Simulation summary

PBEsol ΔSCF on r²SCAN+rVV10 geometries run on adsorbate-free Ru(0001), Ru atom (bonded to 6 C, and to 3 Ru of the surface) of intact adsorbed (2,4-dimethylpentadienyl)(ethylcyclopentadienyl)ruthenium, 0.99 nm⁻² coverage (remark: its lab check passed, but had no case like this; partly dissociated, with a bond stretched by over 18%; less sure for a transition metal in a compound) finished: Ru 3d5/2 BE (vs. E_F, one-point calibration to experiment) = 279.74 eV, Ru 3d5/2 chemical shift referenced to the substrate's own Ru 3d5/2 line = -0.26 eV
PBEsol ΔSCF on r²SCAN+rVV10 geometries run on bare RuAl (110) substrate, surface Ru atom (bonded to 6 Al and 4 Ru, and to 2 C of the adsorbate; 0.1 Å above the adsorbate-free surface's top heavy atom; one of 2 alike) beside intact adsorbed pyrrole, 1.00 nm⁻² coverage (remark: its lab check passed, but had no case like this; its calibration, in a metal, may not carry over) finished: Ru 3d5/2 BE (vs. E_F, one-point calibration to experiment) = 278.92 eV